DFT results

CoMoTi2 [Fm-3m] / r²SCAN / G 75.2 GPa / modulus of elasticity 197 GPa / ν 0.31 / ρ_calc 7.34 g cm⁻³ / hydrostatic bulk modulus 171 GPa / elastic anisotropy index Aᵁ 0.48